Computed values

Calculations on Ba4AlGaTe8 (Pm, no. 6) with PBEsol yield a bulk modulus of 28 GPa.
With SevenNet-l3i5 (machine-learned potential), we obtain for In3Ga3AlAs7 (R3m, no. 160) a bulk modulus of 54 GPa.
Calculations on GdScO2 (R-3m, no. 166) with r²SCAN yield a bulk modulus of 119 GPa.
Calculations on HfZrSn2As2 (P4mm) with PBEsol yield a bulk modulus of 106 GPa.
Calculations on CuAg2C3N3S3 (Cm, no. 8) with HSE03 yield a bulk modulus of 29 GPa.
With PET-OMat-S (machine-learned potential), we obtain for Li5CdCu4 (Cmmm, no. 65) a bulk modulus of 40 GPa.
Calculations on BaSr2Cd (I4/mmm, no. 139) with HISS yield a bulk modulus of 14 GPa.
Calculations on Ba4Sn2SeS7 (P1, no. 1) with PET-OMat-S (machine-learned potential) yield a bulk modulus of 24 GPa.
With PBEsol, we obtain for NbRhCo2 (P4/mmm, no. 123) a bulk modulus of 268 GPa.
With BLYP, we obtain for Hf4PdHg (P4/mmm, no. 123) a bulk modulus of 108 GPa.
Calculations on Ge2PtS6 (C2/m, no. 12) with rVV10 yield a bulk modulus of 44 GPa.
Calculations on PbFCl-type LaSF with PBEsol yield a bulk modulus of 102 GPa.
With PBEsol, we obtain for AgCuFe2O4 (P-6m2, no. 187) a bulk modulus of 170 GPa.
Calculations on SiBiSe3 (R-3) with rVV10 yield a bulk modulus of 30 GPa.
With PBEsol, we obtain for BaCa5Ga2O2 (I4/mmm, no. 139) a bulk modulus of 50 GPa.
With PET-OMAD-S (machine-learned potential), we obtain for TaV2C2 (R-3m) a bulk modulus of 238 GPa.
Calculations on Ru4CuPtAl6 (C2/m) with MACE-MPA-0 (machine-learned potential) yield a bulk modulus of 199 GPa.
With HSE06, we obtain for RhCu2Ag2 (C2/m) a bulk modulus of 125 GPa.
With PET-OMAD-S (machine-learned potential), we obtain for MgZnGe2O6 (R3) a bulk modulus of 175 GPa.
With PET-MAD-S 1.6+D3(BJ) (machine-learned potential), we obtain for HgAlSF (P3m1) a bulk modulus of 20 GPa.
With PBEsol, we obtain for TaPt2Ni (I4/mmm, no. 139) a bulk modulus of 282 GPa.
With SevenNet-l3i5 (machine-learned potential), we obtain for Zr2V3Ir (R-3m) a bulk modulus of 184 GPa.
Calculations on MgZn2S3 (P3m1, no. 156) with PBEsol yield a bulk modulus of 70 GPa.
With MACE-MPA-0 (machine-learned potential), we obtain for In3GaGe4O14 (R-3m) a bulk modulus of 184 GPa.
Calculations on Hg2Zn2STe2Se (Pm, no. 6) with Stillinger-Weber (force field) yield a bulk modulus of 62 GPa.
Calculations on CaMgW2O8 (I-4, no. 82) with PBEsol (remark: doubtful: the cell is unstable against strain in DFT) yield a bulk modulus of 89 GPa.
Calculations on Zn2HfO4 (Cmmm, no. 65) with MACE-MPA-0 (machine-learned potential) yield a bulk modulus of 158 GPa.
Calculations on Ta4Nb2Mo (Cmmm) with HSE06 yield a bulk modulus of 205 GPa.
Calculations on LuRu2Ga2B (P4/mmm, no. 123) with SevenNet-l3i5 (machine-learned potential) yield a bulk modulus of 142 GPa.
Calculations on MgRh2PdB (P4/mmm, no. 123) with PBEsol yield a bulk modulus of 184 GPa.
With rVV10, we obtain for Hf2S3Te (P3m1, no. 156) a bulk modulus of 36 GPa.
Calculations on Sc2C (Fd-3m, no. 227) with r²SCAN yield a bulk modulus of 89 GPa.